Fe<sub>2</sub>ScAlO<sub>6</sub> (space group R3) by DFT (PBE) (remark: doubtful) => electron effective mass 2.77 m_e
TiSnPb<sub>2</sub>O<sub>6</sub> (space group Pmm2) by DFT (PBEsol) => electron effective mass 0.60 m_e
ordered Ga<sub>0.5</sub>Al<sub>0.5</sub>P<sub>0.75</sub>As<sub>0.25</sub> (space group Pm), +1.2% equibiaxial strain in (100) by rSCAN => electron effective mass 0.39 m_e
PbHgSe<sub>2</sub> (space group P3m1) by PBE+D3(BJ) => electron effective mass 0.14 m_e
Sn2S3Se, sheet by r²SCAN+rVV10 => electron effective mass 0.36 m_e
ordered Ga<sub>0.75</sub>Al<sub>0.25</sub>N (space group Amm2), under 1.5 GPa pressure by GLLB-SC => electron effective mass 0.22 m_e
HfTiO4 (space group Pc), +1.5% uniaxial strain along [001] by DFT (r2SCAN) (remark: doubtful) => electron effective mass 2.62 m_e
ordered Hf<sub>0.5</sub>Zr<sub>0.5</sub>O<sub>2</sub> (space group Pmmn), +0.8% equibiaxial strain in (001) by DFT (PBE) => electron effective mass 0.95 m_e